Computed values

TiSi2 (Fddd), Co on Ti's site by r²SCAN (remark: not checked against measurements) -> defect formation energy of dissolved Co, chemical potentials fixed by bulk Co and bulk Ti 2.14 eV
transition state for diffusion of O into the Ru/Si-terminated CsCl-type RuSi(110) surface, the most weakly bound atom of an adsorbed layer of 5.5 O atoms/nm² (4 per cell), with the others left on the surface, between its most stable site on the surface and that 2.15 to 4.3 Å deep by rev-vdW-DF2 (remark: the layer reconstructs the surface, and other reconstructions may be lower) -> frequency ν of the softer of the two O vibrations perpendicular to the diffusion path, host held fixed 539 cm^-1, O vib. freq. (fixed host, higher of 2 modes ⊥ to path) 609 cm^-1
gas-phase reaction e + SiOClBr → SiOBr + Cl⁺ + 2e by ωB97M-V//ωB97X-D3(BJ) (remark: not checked against measurements) -> thermochemical onset at 0 K 17.26 eV
monoclinic HfO2 (P21/c), interstitial Hf, charge 0, atom: O with 4 Hf at 2.10 to 2.19 Å, 2.1 Å from the defect by HSE06 ΔSCF on r2SCAN geometries (remark: such values missed their lab check) -> ΔE_B(O 1s) relative to the same site in the perfect lattice 0.42 eV, ΔE_B(O 1s) relative to the perfect-crystal O site average 0.16 eV
amorphous InGaZnO4 of low density (4.75 g/cm³), interstitial H (charge 0; as H on metal; nearest metals In at 1.8 Å, Ga at 3.0 Å, Ga at 3.6 Å, Zn at 3.6 Å and Zn at 4.3 Å) by HSE06 on r2SCAN geometries (remark: not checked against measurements; a learned potential made the glass; the structure isn't a minimum in HSE06; this form is never the stable one in HSE06) -> square root of the second central moment of the full EPR spectrum due to In, Ga and H hyperfine interactions 99.3 mT, root-mean-square width of the entire electron spin resonance spectrum arising from indium, gallium and hydrogen hyperfine interactions (neglecting the nucleus that broadens it most) 19.0 mT, unpaired-spin participation ratio relative to the cell size (about 170 atoms) 0.023
a-InGaZnO (In:Ga:Zn = 10:1:1), O atom (bonded to 2 In and 1 Ga at 1.86 to 2.14 Å), pristine, quenched model 1 by LAK on r2SCAN geometries (remark: such values missed their lab check; a learned potential made the glass) -> ¹⁷O C_Q 3.80 MHz
La on Zr's site in a stack of orthorhombic Hf0.5Zr0.5O2 between W(001) electrodes with 6.0 more O per nm², site 2.7 Å from the electrode's outer plane (interface 1), 7 O neighbours, 7.5×10¹³ /cm² by r²SCAN (remark: one site in one model; includes a wider rearrangement of the stack; another form of the defect shifts it differently; only its sign was checked against measurements) -> ΔΦ_B,n (> 0 when the effective work function increases) -0.18 eV
alpha-Al2O3 (R-3c, no. 167), Ga substitutional on Al, charge +1, spin 1/2, about C1 symmetry, nucleus: Al with 6 O at 1.85 to 1.97 Å, 3.33 Å from the atom with the most spin by r2SCAN on HSE06 geometries (remark: the sign means little, as η is near 1) -> ²⁷Al quadrupolar coupling constant 1.95 MHz
bixbyite In2O3 (Ia-3), vacancy of In, on the In site with 6 O neighbours at a mean 2.18 Å, net spin 1 μB at charge -2 and 0 μB at charge -3, in a metastable form at charge -2 by HISS + one-dimensional multiphonon theory with HSE06 coupling (remark: one charge is never the lowest (negative U); the host also self-traps holes; from an extrapolated curve; other routes probably dominate; such values missed their lab check badly, and real capture can be far faster) -> direct MPE hole capture cross section at room temperature (initial charge -3) 1e-15 cm²
(101)-oriented alpha-cristobalite SiO2 with 4.9 Q3 Si-OH surface sites per nm², band of the O-H stretch of hydrogen-bonded OH bonded to Si (2 modes per cell) at the reacting site before the step Hf-O-H* + HfCl4 → Hf-O-HfCl3* + HCl (earlier: HfCl4 binds at O-H and loses Cl as HCl, then H2O replaces the grafted group's Cl with OH, releasing HCl (three times)), 1.6 nm² surface cell by rev-vdW-DF2 -> average bond length for the stretching mode 0.995 Å
monoclinic ZrO2, Al substitutional on Zr, charge 0, spin 1/2, about C1 symmetry, nucleus: Zr with 7 O at 2.03 to 2.34 Å, 2.34 Å from the atom with the most spin by PBEsol on HSE06 geometries (remark: a lower, rearranged state exists) -> quadrupolar coupling constant of ⁹¹Zr -29.0 MHz, site spin magnetisation (Voronoi-cell integration) -0.010 electrons
substitutionally disordered FCC Au0.917Pt0.083 by r²SCAN -> a_0 4.107 Å, mean first-neighbor Au-Au distance 2.908 Å, ⟨d(Au-Pt)⟩ 2.885 Å, mean first-neighbor Pt-Pt distance 2.870 Å
single gas-phase pair of neutral Ca and Tc atoms, lowest-energy state found, with respect to the isolated atoms by scalar-relativistic Hartree-Fock (remark: not checked against measurements) -> interaction energy at a separation of 1.2 Å 53.20 eV, interaction energy at a separation of 1.3 Å 35.74 eV, interaction energy at a separation of 1.4 Å 24.32 eV, interaction energy at a separation of 1.5 Å 16.94 eV, interaction energy at a separation of 1.6 Å 11.95 eV, interaction energy at a separation of 1.8 Å 6.527 eV
O vacancy near the amorphous Al2O3/amorphous SiO2 interface, d = 0.5 Å from interface 2 into a-Al2O3, local coordination 3 × Al by HISS (remark: one site in one model; shallow levels aren't counted; includes a wider rearrangement of the stack; a lower structure may be missing) -> equilibrium charge state for E_F = E_VBM of a-Al2O3 2 e, stable defect charge for the Fermi level at the bottom of the conduction band of amorphous Al2O3 0.00 e
bare W(110) versus amorphous Si3N4 with 4.3 NH2 and 4.3 NH per nm², initial uptake of HfCl4 after the inhibitor dichlorodimethylsilane (100 Pa; a layer with a one-molecule gap in each cell wherever it stays), precursor at 10 Pa by transition-state theory on rev-vdW-DF2//r2SCAN+rVV10 (no better than guessing on published processes) (remark: this method missed its lab check on sticking probabilities; first steps on ideal surfaces, not a film's selectivity; one patch of a glass that a learned potential made; the slab has a lower form; this approach missed its lab check on selectivity; uptake on Si3N4 is rough; uptake on W(110) may be too high) -> log10 of the uptake rate ratio of W(110) to Si3N4 at 250 °C 3.0, log10 of the uptake rate ratio of W(110) to Si3N4 at 350 °C 3.2
RhCl(PF3)2* → Rh(PF3)2* + Cl* on Rh(111) precovered with 10.2 Si/nm², supercell area of 1.57 nm² by optB88-vdW//rev-vdW-DF2 (remark: the same calculation in rev-vdW-DF2 missed its lab check on clean surfaces' barriers; no saddle, as the path falls straight to the products) -> peak energy of the proposed reaction pathway with respect to the gaseous reactant -3.63 eV
gaseous Nb(O)Et3 by PBE0-D3(BJ) -> electric dipole moment 3.13 D, HOMO level -7.36 eV, computed energy difference between the LUMO and the HOMO 5.95 eV, zero-point vibrational correction 508.3 kJ/mol, standard absolute molar entropy, 298 K 493 J/(mol K), harmonic IR peak position of the most intense band 1023 cm^-1
the gas-phase dissociative electron attachment e⁻ + ScHCl2 → ScHCl + Cl⁻ by PBE0-D3(BJ)//ωB97X-D3(BJ) (remark: not checked against measurements) -> thermochemical onset at 0 K 1.64 eV
WSi2 film grown by thermal ALD from successive WBr5, SiCl4 and H2 exposures, in that order, on Si-terminated tetragonal-phase WSi2(112), doses: 10 Pa for 2 s then 100 Pa for 10 s then 100 Pa for 10 s, with 5 s purges by a mean-field microkinetic model on RPBE//rev-vdW-DF2 (worse than guessing on published processes) (remark: this model missed its lab check; growth from the precursor alone may be false; some by-products' volatility is assumed; saturation is unsure, as dense layers rebuild the surface; no growth of WSi2; that may be false, as this functional puts deposition too far uphill) -> net per-cycle Si growth at 200 °C -0.064 atoms/nm², net per-cycle W growth at 200 °C -0.032 atoms/nm², net per-cycle Si growth at 300 °C 0.00 atoms/nm², net per-cycle W growth at 300 °C 0.040 atoms/nm²
ThCr2Si2-type BaRu2As2, r²SCAN geometry by LAK + Boltzmann transport with a constant mean free path (remark: the same calculation in r2SCAN missed its lab check) -> apparent carrier conc. n_Hall at 295 K (from magnitude of avg. R_H) 2.17 ×10²² cm⁻³, μ_Hall/ℓ (T = 295 K, MFP ℓ in nm) 1.08 cm²/Vs
Mo_2 cluster on 1L-MoTe2, energetically preferred 3D or upright adsorption geometry by r2SCAN+rVV10 -> min. d(Mo–Mo), intracluster 2.03 Å, shortest bond length to surface Te 2.94 Å, cluster net charge from Bader analysis 0.32 e, m_s of the cluster (Hirshfeld, net) 0.8 Bohr magnetons, adhesion energy from a single-point free-cluster reference at the supported geometry (positive if bound) 1.22 eV
atomic I adsorbed on Si-terminated TaSi2(10-12) precovered with 6.5 I per nm², supercell area of 1.53 nm² by optB88-vdW//rev-vdW-DF2 (remark: the same calculation in rev-vdW-DF2 missed its lab check on clean surfaces; the surface itself rearranges; the search may have missed a lower arrangement of the layer) -> coverage-induced change in adsorption energy from the clean surface (positive if weaker) 1.53 eV
SiH4 adsorbed on amorphous Ta2O5 with 4.7 OH per nm², coverage 0.79 per nm², intact by RPBE-D3//r2SCAN+rVV10 (remark: not checked against measurements; one small patch, and a learned potential made the glass; the surface is metastable, as it has a lower form) -> adsorption energy E_ads (negative = exothermic) -0.38 eV
3R-MoS2 (R3m), Re on Mo's site by HSE06 (remark: spin-orbit coupling matters here, and is left out; less sure for a partly filled d or f shell; a less sure level) -> (+/0) level relative to the valence band maximum 0.99 eV, (+/0) level's depth below the conduction band minimum 0.35 eV
gaseous FeOCl, name: chlorooxoiron by ωB97M-V//ωB97X-D3(BJ) (remark: a ground state's spin is unsure; spin-contaminated) -> O 2p AO contribution to the ionized MO (vertical ionization) 93 %, Fe 3d AO contribution to the ionized MO (vertical ionization) 4 %, √⟨r²⟩ of the orbital emptied upon vertical ionization 1.1 Å
gas-phase reaction SbEt3 + H2O → SbEt2(OH) + C2H6 by transition-state theory on ωB97M-V//PBE0-D3(BJ) (remark: not checked against measurements; the barrier from the reactants' complex may be much higher) -> common logarithm of the pseudo-unimolecular rate constant in s⁻¹ at 200 °C with the co-reactant at 100 Pa -17.9, common logarithm of the pseudo-unimolecular rate constant in s⁻¹ at 300 °C with the co-reactant at 100 Pa -14.3, common logarithm of the pseudo-unimolecular rate constant in s⁻¹ at 400 °C with the co-reactant at 100 Pa -11.7
ionizing electron collision that splits a free CuF molecule to give F + Cu⁺ + 2e by r2SCAN-D4//ωB97X-D3(BJ) (remark: not checked against measurements) -> thermochemical onset at 0 K 12.46 eV
2L PtSe2 with antiparallel AbC-AcB stacking order, under a normal load of 4 GPa, stacking sequence read from the bottom, uppercase = anion by rev-vdW-DF2 with spin-orbit coupling (remark: not checked against measurements) -> VBM energy at 0.21 of the way from Γ to K, with the vacuum level above the slab set to zero -4.958 eV, wavefunction weight on layer 1 from the bottom at the valence band edge E_v 54 %, wavefunction weight on layer 2 from the bottom at the valence band edge E_v 46 %, E_CBM − E_vac(top) at 0.50 of the way from Γ to M -4.696 eV, contribution of layer 1 from the bottom to the conduction band minimum 43 %, contribution of layer 2 from the bottom to the conduction band minimum 57 %
GaN(0001), with OH on three in four of the top Ga atoms and H2O on the rest, after adsorbing 5.7 HCl per nm², 1.05 nm² cell by r2SCAN+rVV10 (remark: a rebuilt layer, which a real surface needn't reach; the polar slab has an unscreened field; the starting surface has a lower form) -> average Bader charge, before surface modification, on surface N atoms that receive 1 added H -1.66 e, post-modification mean Bader charge of surface N bound to 1 added H -1.53 e, d_bb(N–Ga), mean over intact back bonds, before modification, surface N bonded to 1 added H 1.939 Å, average backbond length to Ga after the modification for surface N bound to 1 of the added H (intact backbonds only) 1.929 Å
a-HfSiO4, reaction Hf-O + H2O → Hf-OH + H-O of one molecule with one Hf-O bond, representative scissile bond of 2.07 Å, attacked Hf center 6-fold coordinated by O, departing O 3-fold by Hf, angled 98° and 138° from that bond by r2SCAN+rVV10 (remark: a learned potential made the glass; other bonds change too) -> zero-point contribution to the precursor-state energy (referenced to the gas-phase molecule and pristine glass) 0.12 eV
gaseous NbF5(AsH3)⁻, doublet, anion of: (arsine)pentafluoroniobium by ωB97X-D3(BJ) -> shortest distance from the central niobium atom to a ligand fluorine atom 1.917 Å, longest Nb–F distance from the central atom to a ligand 1.990 Å, niobium–arsenic distance 2.784 Å, As-Nb-F bond angle (min.) 75 deg, widest angle at niobium between Nb–As and Nb–F bonds 177 deg, smallest F–Nb–F bond angle 90 deg
Zr2Si (I4/mcm, no. 140), r²SCAN geometry by r2SCAN + Boltzmann transport with a constant mean free path (remark: this method missed its lab check; a component's sign depends on the scattering that is assumed; the bands' parts of the mean Hall coefficient nearly cancel, so unequal scattering could change even its sign; so anisotropic that a polycrystal's value can lie far from the mean) -> low-field ordinary Hall constant at 295 K for a field applied along the a direction (positive if hole-like) -0.152 ×10⁻¹⁰ m³/C, 295 K low-field ordinary Hall coefficient (B along c, electrons negative, holes positive) 8.91 ×10⁻¹⁰ m³/C, direction-averaged ordinary low-field Hall coefficient R_H at 295 K (negative for electrons) 2.87 ×10⁻¹⁰ m³/C